Simulation summary

* hydroxylated m-HfO<sub>2</sub>(-111) with 2.3 terminal OH, 2.3 bridging OH and 2.3 H<sub>2</sub>O per nm², C atom (bonded to 3 H and Si; one of 3 alike) of intact adsorbed SiMe3Cl, adsorbed at an areal density of 0.76/nm²: HSE06 ΔSCF on r2SCAN+rVV10 geometries (remark: its lab check passed, but had no case like this) core-level C 1s binding energy (from the vacuum level of the adsorbate-free surface, calibrated to one measured line) 289.78 eV
* low-cristobalite SiO<sub>2</sub> (101) facet terminated by single silanols at 4.9/nm², C atom (in C4H9O2Sb; bonded to 2 H, O and C) of the adsorbed product of the step O-Sb(OEt)2* + H → O-Sb(OEt)(OCHMe)* + H2 (earlier: Sb(OEt)3 binds at O-H and loses OEt as EtOH), adsorbed at an areal density of 0.61/nm²: HSE06 ΔSCF on r2SCAN+rVV10 geometries (remark: its lab check passed, but had no case like this; the product may have lower forms; less sure, as electrons probably drifted into a level that the hole pulls down) core-level C 1s binding energy (from the vacuum level of the adsorbate-free surface, calibrated to one measured line) 292.02 eV